Simulation summary

With r2SCAN+U, we obtain for orthorhombic nickel arsenate a computed Kane energy EP of the lowest direct interband transition of 0.00 eV, a computed energy of the absorption threshold above the fundamental gap of 0.87 eV, a Δn(589 nm) of 0.030 and an optical constant n at 589 nm of 2.08. Calculations on LiSr3Al (Cmcm, orthorhombic) with r2SCAN+rVV10 yield a second-highest principal plasma energy divided by the highest of 0.92, a solar absorptivity of a planar surface of 42 %, a T_vis (daylight, 10 nm thick film) of 54 %, a −ε′/ε″ (633 nm) of 0.83, a reflectivity at 633 nm of 60 % and a reflectivity difference ΔR between polarisations at λ = 633 nm of 2 points. With HSE06 hybrid DFT, we obtain for CdZn2S3 (Cmc21, orthorhombic) a magnetization M of 0.00 Bohr magnetons per atom. With isotropic Eliashberg theory in r2SCAN, we obtain for La3RuAg (Pnma, orthorhombic) an isotropic Eliashberg Tc (r2SCAN, SOC-corrected where applicable) of 2.5 K. With r2SCAN meta-GGA, we obtain for magnesium aluminate spinel (Fd-3m, cubic) a lattice thermal conductivity along the a axis at 300 K from the Boltzmann transport equation with r2SCAN of 35.83 W/m·K, a component of the lattice thermal conductivity tensor along b at 300 K (DFT-r2SCAN, BTE) of 35.83 W/m·K, a lattice thermal conductivity κL in the c direction at 300 K from the phonon BTE with the r2SCAN functional of 35.83 W/m·K, a cutoff MFP giving half of the total lattice thermal conductivity at 300 K by the BTE with the r2SCAN meta-GGA of 87.2 nm, a κL (avg., isotopically pure, 300 K, r2SCAN-BTE) of 36.28 W/m·K and a four-phonon (4ph) share of scattering among the phonons responsible for heat transport at 300 K from the Peierls–Boltzmann equation in r2SCAN of 2.6 %. Experimentally, MgAl2O4 (Fd-3m) has a thermal conductivity of 15 W/(m K) (ceramic). With r2SCAN meta-GGA, we obtain for FeIrO4 (I41md) a shear modulus G of 86 GPa and a Young's modulus of elasticity of 230 GPa. With r2SCAN+U+rVV10, we obtain for CaCoF6 (R-3) (remark: the magnetic order is undecided) a magnetization M of 0.12 Bohr magnetons per atom. Calculations on Pd4Ga3Ge (R3, rhombohedral) with r2SCAN meta-GGA yield a r2SCAN λ⟨ω²⟩ with spin-orbit correction where applied of 56 meV² and a logarithmic moment ω_log of the Eliashberg spectral function at the r2SCAN level, after any spin-orbit correction of 13.2 meV. Calculations on MgHfN2 (I41/amd, tetragonal) with HSE06 hybrid DFT yield a computed smallest direct band-gap energy Eg,dir of 1.77 eV. With r2SCANh, we obtain for BaTe2O6 (Cmcm) (remark: without LO-TO splitting) a top zone-centre optical mode of 831 cm-1. Calculations on CuZn2AlSe4 (I-4, tetragonal) (temperature: 300) with HSE06 hybrid DFT yield a largest eigenvalue of the κl tensor at 300 K (HSE06 + BTE) of 7.90 W/m·K, an average isotopically pure lattice thermal conductivity at 300 K (BTE, HSE06) of 7.90 W/m·K, a four-phonon scattering fraction for heat-carrying phonons at 300 K (BTE, HSE06) of 13.0 %, a phonon MFP at 50% of cumulative κL at 300 K from the HSE06 Boltzmann transport equation of 145.9 nm, an aa component of the lattice thermal conductivity tensor at 300 K (phonon Boltzmann equation, DFT-HSE06) of 7.90 W/m·K and a lattice thermal conductivity κb at 300 K from HSE06 BTE calculations of 7.90 W/m·K. With r2SCAN with the coupling to phonons, we obtain for PdAs3 (Im-3, cubic) a Sommerfeld coefficient γ (r2SCAN, SOC-corrected where applicable) of 9.35 mJ/(mol K²). Calculations on tetradymite-type Hf2PTe2 (R-3m, rhombohedral) with the bands' velocities (r2SCAN, with PBEsol's spin-orbit correction) yield a r2SCAN plasma energy including any spin-orbit correction of 3.62 eV. With r2SCAN+rVV10, we obtain for BaZn3Al2 (Cmcm) a magnetization M of 0.00 Bohr magnetons per atom. Calculations on a (11-1) slab of GaRuO4 (P21/c, monoclinic) with r2SCAN meta-GGA yield an ionization potential (IP) of 7.01 eV. Calculations on TaTe5 (Cmcm) with vdW-DF3-opt2 yield a magnetization M of 0.00 Bohr magnetons per atom.